{"compound": "Nd2CrN3S", "space_group": "P4/nmm", "method": "DFT (r2SCAN)", "remark": "4f moments left out", "largest atomic magnetic moment [Bohr magnetons]": 0.81, "magnetic polarization J [T]": 0.00, "Fermi-level spin polarization magnitude [%]": 0.0, "energy gain of the FM state over the most stable alternative spin configuration [meV per magnetic atom]": -22}
{"compound": "Fe2O6Sb", "space_group": "P42nm", "method": "DFT (r2SCAN)", "largest atomic magnetic moment [Bohr magnetons]": 3.83, "magnetic polarization J [T]": 0.00, "energy gain of the FM state over the most stable alternative spin configuration [meV per magnetic atom]": -32}
{"compound": "Mg4Mn2TiO8", "space_group": "I4/mmm", "method": "hybrid DFT (HSE06)", "largest atomic magnetic moment [Bohr magnetons]": 4.17, "magnetic polarization J [T]": 0.00, "energy gain of the FM state over the most stable alternative spin configuration [meV per magnetic atom]": -69}
{"compound": "TlBi2O4Br", "space_group": "P4/nmm", "method": "r2SCAN+rVV10", "remark": "the magnetic order is undecided", "largest atomic magnetic moment [Bohr magnetons]": 0.07, "magnetic polarization J [T]": 0.01, "Fermi-level spin polarization magnitude [%]": 54, "energy gain of the FM state over the most stable alternative spin configuration [meV per magnetic atom]": 0.0}
{"compound": "FeHfO6Sr2", "space_group": "R-3", "method": "r2SCAN+U", "largest atomic magnetic moment [Bohr magnetons]": 3.95, "magnetic polarization J [T]": 0.37, "energy gain of the FM state over the most stable alternative spin configuration [meV per magnetic atom]": 32.5}
{"compound": "FeHf2Ni", "space_group": "Fm-3m", "method": "DFT (r2SCAN)", "largest atomic magnetic moment [Bohr magnetons]": 1.58, "magnetic polarization J [T]": 0.27, "Fermi-level spin polarization magnitude [%]": 20, "energy gain of the FM state over the most stable alternative spin configuration [meV per magnetic atom]": 19}
{"compound": "Mn2Rh4Sb3Ti", "space_group": "Imm2", "method": "r2SCAN+rVV10", "largest atomic magnetic moment [Bohr magnetons]": 4.09, "magnetic polarization J [T]": 0.61, "Fermi-level spin polarization magnitude [%]": 80, "energy gain of the FM state over the most stable alternative spin configuration [meV per magnetic atom]": 65.4}
{"compound": "LaCrS3", "space_group": "Pnma", "method": "DFT (r2SCAN)", "largest atomic magnetic moment [Bohr magnetons]": 2.73, "magnetic polarization J [T]": 0.00, "energy gain of the FM state over the most stable alternative spin configuration [meV per magnetic atom]": -6}
{"compound": "Cr2Mo2N5", "space_group": "I4/mmm", "method": "r2SCANh", "largest atomic magnetic moment [Bohr magnetons]": 2.41, "magnetic polarization J [T]": 0.00, "energy gain of the FM state over the most stable alternative spin configuration [meV per magnetic atom]": -187}
{"compound": "F6LiNiV", "space_group": "P42nm", "method": "DFT (PBE)", "largest atomic magnetic moment [Bohr magnetons]": 1.58, "magnetic polarization J [T]": 0.00, "energy gain of the FM state over the most stable alternative spin configuration [meV per magnetic atom]": -102.3}
{"compound": "AgF6K2Ni", "space_group": "P4/mbm", "method": "r2SCAN+U", "largest atomic magnetic moment [Bohr magnetons]": 1.72, "magnetic polarization J [T]": 0.00, "energy gain of the FM state over the most stable alternative spin configuration [meV per magnetic atom]": -60.3}
{"compound": "manganese(II) aluminate spinel", "method": "DFT (r2SCAN)", "largest atomic magnetic moment [Bohr magnetons]": 3.95, "magnetic polarization J [T]": 0.00, "energy gain of the FM state over the most stable alternative spin configuration [meV per magnetic atom]": -40, "lab value": "ordered moment 3.58 μB (spinel, for Mn, 4.2 K, tetrahedral site, inversion 0.042, not corrected for inversion, neutron diffraction)"}
{"compound": "Gd4Si2Bi", "space_group": "I-42d", "method": "DFT (r2SCAN)", "largest atomic magnetic moment [Bohr magnetons]": 7.12, "magnetic polarization J [T]": 1.81, "Fermi-level spin polarization magnitude [%]": 99, "energy gain of the FM state over the most stable alternative spin configuration [meV per magnetic atom]": 34}
{"compound": "HMnO4Sr2", "space_group": "P21", "method": "r2SCAN+U", "remark": "the magnetic order is undecided", "largest atomic magnetic moment [Bohr magnetons]": 3.29, "magnetic polarization J [T]": 0.47, "Fermi-level spin polarization magnitude [%]": 100, "energy gain of the FM state over the most stable alternative spin configuration [meV per magnetic atom]": 0.0}
{"compound": "NaBiMn2O6", "space_group": "R-3", "method": "DFT (r2SCAN)", "largest atomic magnetic moment [Bohr magnetons]": 2.38, "magnetic polarization J [T]": 0.00, "energy gain of the FM state over the most stable alternative spin configuration [meV per magnetic atom]": -32}
{"compound": "Mn2IrAu2", "space_group": "I4/mmm", "method": "DFT (r2SCAN)", "largest atomic magnetic moment [Bohr magnetons]": 3.89, "magnetic polarization J [T]": 0.00, "Fermi-level spin polarization magnitude [%]": 0.0, "energy gain of the FM state over the most stable alternative spin configuration [meV per magnetic atom]": -144}